alpha-V3S | r²SCAN+rVV10 | net spin moment 0.0 μB per atom
BaPd2AuP (space group P4/nmm) | r2SCAN meta-GGA | net spin moment 0.0 μB per atom
La4Pb3 (space group I-43d) | r²SCAN+rVV10 | net spin moment 0.0 μB per atom
KSrSF (space group No. 123) | optB86b-vdW | net spin moment 0.0 μB per atom
Sb2OSe2 (space group No. 5) | vdW-DF-cx | net spin moment 0.0 μB per atom
SrSbIF5 (space group No. 14) | r²SCAN+rVV10 | net spin moment 0.0 μB per atom
Ti5SiSb2 (space group I4/mcm) | r²SCAN+rVV10 | net spin moment 0.0 μB per atom
NaNbTe2 (space group No. 194) | r2SCAN meta-GGA | net spin moment 0.0 μB per atom
yttrium monochloride (YCl) (space group No. 166) | r²SCAN+rVV10 (remark: the magnetic order is undecided) | net spin moment 0.4 μB per atom
BaB2O4 (space group C2/c) | r2SCAN meta-GGA | net spin moment 0.0 μB per atom
Cs2AlH5 (space group No. 123) | r2SCAN meta-GGA | net spin moment 0.0 μB per atom
TiIrGa (space group No. 216) | r2SCAN meta-GGA | net spin moment 0.4 μB per atom
fluorite-type CoSi2 (space group Fm-3m) | DFT (PBEsol) | net spin moment 0.0 μB per atom
PdInGaTe4 (space group No. 82) | r²SCAN+rVV10 | net spin moment 0.0 μB per atom
MgNiSb (space group No. 62) | DFT (PBEsol) | net spin moment 0.0 μB per atom
PdCuZn2 (space group No. 225) | DFT (PBEsol) | net spin moment 0.0 μB per atom
CsBrF (space group I4/mmm) | r2SCAN meta-GGA | net spin moment 0.0 μB per atom
NbO2(OCN) (space group P21/m) | rev-vdW-DF2 | net spin moment 0.0 μB per atom
YCrS3 (space group No. 62) | r2SCAN meta-GGA | net spin moment 0.0 μB per atom
LiBiTe2 (space group No. 166) | HSE06 hybrid DFT | net spin moment 0.0 μB per atom
LuNiIrB (space group P1) | r2SCAN meta-GGA | net spin moment 0.0 μB per atom
NaCdTa2S4 (space group No. 166) | r2SCAN meta-GGA | net spin moment 0.0 μB per atom
Cu3Te2 (space group No. 113) | r2SCAN meta-GGA | net spin moment 0.0 μB per atom
lanthanum sulfoiodide (LaSI) (space group No. 61) | r²SCAN+rVV10 | net spin moment 0.0 μB per atom
Fe3Pt2Ga (space group No. 65) | r²SCAN+rVV10 | net spin moment 1.5 μB per atom
Tl6Si2O7 (space group No. 148) | r2SCAN meta-GGA | net spin moment 0.0 μB per atom
RbKWO4 (space group No. 12) | DFT (PBEsol) | net spin moment 0.0 μB per atom
TaSeS (space group No. 160) | DFT (PBE) | net spin moment 0.0 μB per atom
half-Heusler LaAuPb | r2SCAN meta-GGA | net spin moment 0.0 μB per atom
YCd2 (space group No. 191) | DFT (PBEsol) | net spin moment 0.0 μB per atom
NbBe12 (space group No. 139) | r2SCAN meta-GGA | net spin moment 0.0 μB per atom
Na2(BF4)(BH4) (space group No. 38) | r2SCAN meta-GGA | net spin moment 0.0 μB per atom